Simulation summary

formula  space group  case  theory  result
CaHfPt2Al  I-4m2  -  r2SCAN  resistivity times mean free path, ρλ (along c) 18.89 10⁻¹⁶ Ω m²
Sr3CaMg2  P4/mmm  -  PBEsol  resistivity times mean free path, ρλ (along c) 28.88 10⁻¹⁶ Ω m²; Poisson's ratio (Hill average) 0.254; longitudinal speed of sound in a polycrystal 3.607 km/s; transverse speed of sound in a polycrystal 2.071 km/s; elastic Debye temperature 202.1 K
LuRuSn  P4/nmm  fixed LaRuSn cell  PBEsol  resistivity times mean free path, ρλ (along c) 20.00 10⁻¹⁶ Ω m²
Hf3Ru2Ni  P4/mmm  on the lattice of Hf3Ru2Ir  r2SCAN  resistivity times mean free path, ρλ (along c) 9.055 10⁻¹⁶ Ω m²
PdIn2  I4/mcm  -  PBEsol  resistivity times mean free path, ρλ (along c) 13.42 10⁻¹⁶ Ω m²
HfV2C3  P-3m1  -  r2SCAN  resistivity times mean free path, ρλ (along c) 17.94 10⁻¹⁶ Ω m²
LuZr4  I4/m  -  r2SCAN  resistivity times mean free path, ρλ (along c) 9.163 10⁻¹⁶ Ω m²
LaPt2Al2  P4/mmm  fixed LaPt2Zn2 cell  r2SCAN  resistivity times mean free path, ρλ (along c) 22.18 10⁻¹⁶ Ω m²